CrSeBr in C2/m, spins parallel
functional: r²SCAN+rVV10
net magnetic moment μ: 1.00 μB/atom

PtCoNi2Al4 in Amm2
functional: DFT-PBEsol
net magnetic moment μ: 0.05 μB/atom

MnGa2SbO8 in Cmmm, under an applied pressure of 20 GPa
functional: DFT (r2SCAN)
net magnetic moment μ: 0.17 μB/atom

NaGdO2 in R-3m
functional: hybrid DFT (HSE06)
net magnetic moment μ: 1.75 μB/atom

NpSi in P21/m
functional: DFT-PBEsol
net magnetic moment μ: 0.00 μB/atom

Fe4Ni3Mn in Pmmm
functional: hybrid DFT (HSE06)
remark: doubtful: it relaxed to a cell whose proportions differ from the given one's by over 8%
net magnetic moment μ: 2.33 μB/atom

HfZrVS6 in R3
functional: rev-vdW-DF2
net magnetic moment μ: 0.11 μB/atom

MnCuSn in I4mm, under an applied pressure of 8 GPa
functional: DFT (r2SCAN)
net magnetic moment μ: 1.23 μB/atom

RbGdSeS in P2/m
functional: AM05+U
net magnetic moment μ: 1.75 μB/atom

Ti3VO8 in Pm
functional: hybrid DFT (HSE06)
net magnetic moment μ: 0.08 μB/atom

CsKMoOF5 in Imm2
functional: DFT (r2SCAN)
net magnetic moment μ: 0.11 μB/atom

C6H18Cr2N12 in R-3, +0.8% uniaxial strain along [1-100]
functional: r²SCAN0
net magnetic moment μ: 0.16 μB/atom